First-principles data

Within r²SCAN, hexagonal CV₆Zn₂ in P6̄2m is found to have an average interband ε₂ between 800 and 2500 nm of 43.

Within r²SCAN, Ba2RhCu in Amm2 is found to have an average interband ε₂ between 800 and 2500 nm of 25.

orthorhombic GaRhSc in Pnma was studied in r²SCAN, where its average interband ε₂ between 800 and 2500 nm equals 31.

orthorhombic AlIr₃Ti₂ in Cmmm was studied in r²SCAN, where its average interband ε₂ between 800 and 2500 nm equals 24.